Simulation summary

compound & system & method & remark & result \\
\hline
interstitial carbon near the 4H-SiC(1-100)/SiO$_{2}$ interface & 1.1 Å from interface 1 on the a-SiO$_{2}$ side, q = +2: 1 C + 1 O neighbours, q = -2: 1 O neighbours & TASK & one site in one model; includes a wider rearrangement of the stack; its rebonding leaves an atom further out short of a bond; the same calculation in HSE06 missed its lab check & effective correlation energy U_eff at charge state +1 1.86 eV; effective correlation energy U_eff at charge state 0 1.48 eV; effective correlation energy U_eff at charge state -1 0.42 eV \\
O interstitial near the amorphous Al$_{2}$O$_{3}$/amorphous In$_{3}$GaZn$_{2}$O$_{8}$ interface & depth 2.6 Å in amorphous In$_{3}$GaZn$_{2}$O$_{8}$ measured from interface 2, bonds to 1 O and 1 Zn in the +1 charge state and to 1 Ga, 1 In and 1 Zn in the -2 state & r²SCAN & one site in one model; its depth differs with its charge; the same calculation in HSE06 missed its lab check & effective correlation energy U_eff at charge state -1 0.10 eV \\
O at an interstitial site in a-In$_{2}$O$_{3}$ & site where the 0 charge state forms a peroxide anion, one O coordinated to three In at 2.17, 2.46 and 2.46 Å, the other to two In at 2.12 and 2.22 Å & DD-PBE0 & a learned potential made the glass; not checked against measurements, and a related check on crystals missed; a single hole may be bound too weakly; one site in one model; may include the glass's own relaxation; includes a lasting rearrangement of the glass & effective electron correlation energy (U) -0.55 eV \\
Ga on Si's site near the interface of amorphous SiO2 on amorphous InGaZnO4 & 1.0 Å into the amorphous SiO2 from interface 2, at a site bonded to 4 O & HSE06 & one site in one model; involves a charge at which the stack's own anions bond to each other; this method missed its lab check & effective correlation energy U_eff at charge state 0 -0.94 eV \\
vacant Al site near the boundary between Al$_{2}$O$_{3}$ and Al$_{0.25}$Ga$_{0.75}$N(0001) & d = 6.0 Å from interface 1 into Al$_{0.25}$Ga$_{0.75}$N, (0001) Ga-face of Al$_{0.25}$Ga$_{0.75}$N abutting Al$_{2}$O$_{3}$, NN: 4 N & TASK & one site in one model; the same calculation in HSE06 missed its lab check & effective correlation energy U_eff at charge state -1 0.46 eV; effective correlation energy U_eff at charge state -2 0.44 eV \\
O vacancy near the interface of SiO$_{2}$ on relaxed Si$_{0.25}$Ge$_{0.75}$(001) & interface 1, depth 1.5 Å into a-SiO$_{2}$, 2 silicon neighbors & r²SCAN & one site in one model; not converged with the cell's size; the same calculation in HSE06 missed its lab check & effective correlation energy U_eff at charge state +1 -1.49 eV \\
interstitial H near the interface of Al2O3 on In-terminated InP(001) & 1.7 Å into the InP from interface 2, the lower cation-terminated (001) face of InP against Al2O3, bonded to 1 P at charge +1, bonded to 1 P at charge -1 & HSE06 & one site in one model; its depth differs with its charge; this method missed its lab check & effective correlation energy U_eff at charge state 0 -0.19 eV \\
S_O near the amorphous HfO$_{2}$/MoS$_{2}$ monolayer heterointerface & interface 2, depth 1.4 Å into a-HfO$_{2}$, 3 hafnium neighbors & HSE06+D3(BJ) & one site in one model; a nearby site is lower; a lower state of another sort isn't counted; includes a wider rearrangement of the stack; its depth differs with its charge; this method missed its lab check & effective correlation energy U_eff at charge state +3 -0.80 eV \\
near-interfacial H_i defect in the a-SiO$_{2}$/single-layer MoS$_{2}$ heterostructure & d = 7.7 Å from interface 2 into a-SiO$_{2}$, bonding: 1 O (q = +1), 1 Si (q = -1) & TASK & one site in one model; the same calculation in HSE06 missed its lab check & effective correlation energy U_eff at charge state 0 -1.06 eV \\
O vacancy in the vicinity of the a-SiO$_{2}$/a-Al$_{2}$O$_{3}$ interface & interface 2, depth 3.2 Å into a-Al$_{2}$O$_{3}$, 3 aluminum neighbors & HSE06 & one site in one model; not converged with the cell's size; this method missed its lab check & effective correlation energy U_eff at charge state 0 2.56 eV \\
Ge vacancy near the Al$_{2}$O$_{3}$/Ge(001) interface & 4-fold Ge-coordinated site in Ge, 4.7 Å away from interface 1, where the upper Ge(001) face meets Al$_{2}$O$_{3}$ & HISS & one site in one model; includes a wider rearrangement of the stack; not converged with the cell's size; the same calculation in HSE06 missed its lab check & effective correlation energy U_eff at charge state -3 0.38 eV \\
Si monovacancy in the vicinity of the Si$_{0.75}$Ge$_{0.25}$(110)/SiO$_{2}$ interface with Si$_{0.75}$Ge$_{0.25}$ biaxially strained to the Si lattice parameter & at a depth of 8.5 Å in the Si$_{0.75}$Ge$_{0.25}$ from interface 2, with 1 Ge + 3 Si as nearest neighbors & HISS & one site in one model; a nearby site is lower; a lower state of another sort isn't counted; the same calculation in HSE06 missed its lab check & effective correlation energy U_eff at charge state 0 0.66 eV; effective correlation energy U_eff at charge state -1 0.50 eV \\